First-principles data

niobium diboride (P6/mmm), Ca dopant on a Nb site
functional: r2SCAN
partial charge on calcium from Bader analysis: 1.15 e
magnetic moment on the Ca atom: 0 Bohr magnetons
trace of the relaxation volume tensor: 4.3 Å^3
shortest calcium-boron distance: 2.47 Å
shortest calcium-niobium distance: 3.12 Å